{"compound": "AlGa2In3P6", "space_group": "Cm, monoclinic", "method": "GFN1-xTB (tight binding)", "lowest optical phonon at the zone centre (negative if imaginary) [cm⁻¹]": 50.90}
{"compound": "PbAl2", "space_group": "Fm-3m, cubic", "method": "DFT-PBE", "lowest optical phonon at the zone centre (negative if imaginary) [cm⁻¹]": 148.7}